At the LAK on r²SCAN geometries level, a Zn atom (bonded to 4 O; 3.55 Å from the defect) at interstitial H (charge +1; as a hydroxyl; nearest metals Zn at 2.4 Å, In at 2.5 Å, Zn at 2.8 Å, Zn at 2.9 Å and Ga at 3.2 Å) in low-density amorphous InGaZnO4 (4.75 g/cm³) (remark: such values missed their lab check; a learned potential made the glass; includes a lasting rearrangement of the glass) shows a quadrupole coupling C_Q of ⁶⁷Zn of 38.1 MHz.